DFT results

Within GGA-PBE, CMo2N4Nb3 (Amm2, No. 38) is found to have a longest Mo bond length in the first coordination shell of 2.212 Å.

MoS9W2 (Cmmm, No. 65) (at 2 GPa) was studied in r²SCAN, where its longest Mo bond length in the first coordination shell equals 2.331 Å and its volume change equals -2.516 %.

MoN6W5 (Imm2, No. 44) was studied in r²SCAN, where its longest Mo bond length in the first coordination shell equals 2.555 Å.

Within r²SCAN, Mo2RhRu3W2 (Pm, No. 6) (ε_[100] = -3.6%, uniaxial) is found to have a longest Mo bond length in the first coordination shell of 2.808 Å and an average transverse strain of 1.346 %.

Within GGA-PBEsol, MoSi6W2 (C222, No. 21) (ε_[100] = +1.5%, uniaxial) is found to have a longest Mo bond length in the first coordination shell of 2.666 Å and an average transverse strain of -0.279 %.

WMoO6 (Imma) (at 4 GPa) was studied in r²SCAN, where its longest Mo bond length in the first coordination shell equals 1.887 Å and its volume change equals -2.720 %.

Within r²SCAN, NbW2Mo (Pm) (+0.75% uniaxial strain along [100]) is found to have a longest Mo bond length in the first coordination shell of 2.788 Å and an average transverse strain of -0.260 %.

Ba2MoO8RuSr2 (Amm2, No. 38) (biaxial ε_∥ = -2%, (001) plane) was studied in GGA-PBE, where its longest Mo bond length in the first coordination shell equals 2.102 Å and its strain along the (001) plane normal equals 1.394 %.